Computed values

Task: estimate the HSE06 on r2SCAN+rVV10 geometries result for 2H-WS2 (P63/mmc) doped on the W site to Ta/(Ta + W) = 12.5% (2.3×10²¹ cm⁻³) (bulk layered host at its undoped r2SCAN+rVV10 lattice constants, regularly spaced neutral dopants, without spin-orbit effects) (remark: not checked against measurements).
Answer: shift of the valence band edge on doping (aligned at the host's cores) 0.332 eV, spectral weight kept by the valence band edge 93 %, share of the valence band edge on Ta 10 %, shift of the conduction band edge on doping (aligned at the host's cores) 0.117 eV, spectral weight kept by the conduction band edge 94 % and share of the conduction band edge on Ta 1.8 %